DFT results

[BLYP] Hf2VMo3Si3 in Amm2 (remark: doubtful: it includes the strain energy of another functional's geometry): energy of mixing from HfMoSi and VMoSi in the P-62m structure = 21.62 meV/atom